Computed values

PET-OMAD-S (machine-learned potential) predicts that Mg2AsP7 [No. 1] (-1% uniaxial deformation along [001]) has an energy difference ΔE with respect to the unstrained lattice of 0.676 meV per atom and a uniaxial stress (tension positive) of -1.054 GPa.
r2SCAN meta-GGA gives Zr3Co4Si4 [No. 71] (-1.6% equibiaxial strain in (001)) (remark: doubtful) an energy difference ΔE with respect to the unstrained lattice of 8.845 meV per atom.
PET-OMAD-S (machine-learned potential) predicts that Cd5Zn2S6Se [No. 160] (-3% uniaxial deformation along [0001]) has an energy difference ΔE with respect to the unstrained lattice of 4.970 meV per atom and a uniaxial stress (tension positive) of -2.200 GPa.
MACE-MPA-0 (machine-learned potential) gives YSc2InN [No. 123] (+3% equibiaxial strain in (100)) an energy difference ΔE with respect to the unstrained lattice of 15.78 meV per atom and a ⟨σ_∥⟩ (tension positive) of 4.072 GPa.
r²SCAN+D3(BJ) predicts that Hf3S5Te [P3m1] (+3.6% biaxial strain in the (0001) plane, other dimensions held) has an energy difference ΔE with respect to the unstrained lattice of 27.56 meV per atom and a ⟨σ_∥⟩ (tension positive) of 5.043 GPa.
PET-OMat-S (machine-learned potential) gives BaCo2Si [No. 194] (-3.6% equibiaxial strain in (0001)) an energy difference ΔE with respect to the unstrained lattice of 35.31 meV per atom and a ⟨σ_∥⟩ (tension positive) of -8.113 GPa.
DFT-LDA gives GeC [No. 194] (-1.2% uniaxial deformation along [0001]) an energy difference ΔE with respect to the unstrained lattice of 0.645 meV per atom and a uniaxial stress (tension positive) of -0.392 GPa.
vdW-DF-cx gives SrO2 [C2/c] (+2.25% shear strain between [010] and [001]) an energy difference ΔE with respect to the unstrained lattice of 0.755 meV per atom and a shear component of the stress tensor of 0.725 GPa.